Crystal; Case; Functional; Remark; Mo 3d5/2 core-level binding energy (CLBE, Fermi-level reference, aligned to one measured peak) [eV]; Mo 3d5/2 CLS relative to the substrate component [eV]
bare Mo(110) slab; "surface Mo atom (bonded to 10 Mo, and to N of the adsorbate; 0.1 Å above the adsorbate-free surface's top heavy atom; one of 2 alike) beside the adsorbed product of the step SiMe3(NMe2) → SiMe3* + NMe2*, adsorbate coverage of 0.89 per nm²"; RPBE ΔSCF on r2SCAN+rVV10 geometries; "its lab check passed, but had no case like this; the product may have lower forms"; 227.74; -0.16